Simulation summary

When near-interfacial In_i defect in an a-HfO2/a-In3GaZn2O8 stack (0.5 Å into the amorphous HfO2 from interface 1, bonded to 5 O at charge +3, bonded to 5 O + 1 Zn at charge +1) is calculated with HSE06 (remark: one site in one model; the defect moves or rebonds away from this site; this method missed its lab check), the A_iso(67Zn) of the atom with the highest spin population, q = +2 is 334.9 MHz.